Simulation summary

- orthorhombic GeHfTe4 [Cmc21]: r2SCAN+rVV10 lowest optical phonon frequency 41 1/cm, max. Gamma-point phonon frequency (incl. LO/TO splitting) 230 1/cm
- hexagonal HgIn2Se2Ta [P-6m2]: r2SCAN+rVV10 minimum optical phonon frequency at q = 0 -8 1/cm, highest Γ-point phonon frequency without LO–TO splitting 291 1/cm
- orthorhombic AuBr2Na [Pmmn]: hybrid DFT (HSE06) net magnetization 0.00 μB per atom
- tetragonal ISe2Tl5 [I4/mcm]: r2SCAN+rVV10 theoretical VBM–CBM gap 0.91 eV
- CaTi2N3 [Immm]: DFT (r2SCAN) average volume per atom 11.8 Å³/atom
- rhombohedral C2TaZr [R-3m]: r2SCAN with the coupling to phonons electronic specific heat coefficient γ calculated with r2SCAN 4.05 mJ/(mol K²)
- Rh2Al3P [P-4m2]: DFT (PBEsol) density 5.57 g cm⁻³, total DOS at the Fermi energy 0.48 per eV per atom
- CsPbF3 [Amm2]: r2SCAN+rVV10 (remark: without LO-TO splitting) highest Γ-point phonon frequency 225 1/cm